{"compound": "La-Zn-Al compound La₃ZnAl₂", "space_group": "P4/mmm", "method": "r2SCAN meta-GGA", "5d orbital population per La atom (occupied states)": 2.4, "EF-referenced center of mass of the occupied La 5d partial DOS [eV]": -1.71, "4f orbital population per La atom (occupied states)": 0.2, "EF-referenced center of mass of the occupied La 4f partial DOS [eV]": -0.88, "3d orbital population per Zn atom (occupied states)": 9.9, "EF-referenced center of mass of the occupied Zn 3d partial DOS [eV]": -7.19}
{"compound": "LaNiRuSi2", "space_group": "I-4m2", "method": "r2SCAN meta-GGA", "dNN(Ni–Si) [Å]": 2.36, "dNN(Ru–Si) [Å]": 2.36, "dNN(La–Si) [Å]": 3.18}